Simulation summary

| Formula | Symmetry | Case | Functional | Remark | Result |
|---|---|---|---|---|---|
| monoclinic HfO2 | P21/c | interstitial Ir, net spin 1 μB at charge 0 and 0 μB at charge -1, in a metastable form at charge 0 | DD-r²SCAN | one charge is never the lowest (negative U); such barriers missed their lab check, and real ones can be far lower | classical electron-capture energy barrier from the crossing of the configuration-coordinate curves, initial charge 0 0.49 eV; Eb (Marcus), electron capture, q = 0 0.51 eV |
| β-Si3N4 | - | Pt at an interstitial site, net spin 1 μB at charge -1 and 0 μB at charge -2 | HISS | one charge is never the lowest (negative U); such barriers missed their lab check, and real ones can be far lower | classical electron-capture energy barrier from the crossing of the configuration-coordinate curves, initial charge -1 0.19 eV; Eb (Marcus), electron capture, q = -1 0.20 eV |
| InGaZnO4 | P2/m | Mg-vacancy pair (Mg(Zn)–V(O)), with its cations ordered, on the O site with 3 In + 1 Zn neighbours at a mean 2.12 Å, net spin 1 μB at charge +1 and 0 μB at charge 0, in a metastable form at charge 0 | DD-r²SCAN | one charge is never the lowest (negative U); the pair isn't bound at some charges; such barriers missed their lab check, and real ones can be far lower | classical electron-capture energy barrier from the crossing of the configuration-coordinate curves, initial charge +1 0.00 eV; Eb (Marcus), electron capture, q = +1 0.00 eV; Eb,p (classical, CC diagram, q = 0 before capture) 1.27 eV; Marcus barrier height for hole trapping at the defect with charge 0 1.36 eV |
| alpha-quartz SiO2 | - | Te at the O position, net spin 2 μB at charge +2 and 1 μB at charge +1, in a metastable form at charge +1 | r²SCAN | the carrier changes its orbital on the way; one vibration describes it poorly; such barriers missed their lab check, and real ones can be far lower | Eb,p (classical, CC diagram, q = +1 before capture) 0.47 eV |